DFT results

## Zr$_4$InC$_3$ in P6$_3$/mmc
r2SCAN meta-GGA results
V/N: 16 A^3/atom